{"formula": "Co5IrNi4", "sg": "P3m1, trigonal", "case": "at 5 GPa", "xc": "GGA-PBEsol", "lattice constant a [Å]": 2.504, "lattice constant c [Å]": 19.80, "density [g/cm³]": 11.15, "mean distance to the nearest neighbour [Å]": 2.421, "shortest distance from Co to its first shell of neighbours [Å]": 2.398, "longest distance from Co to its first shell of neighbours [Å]": 2.551}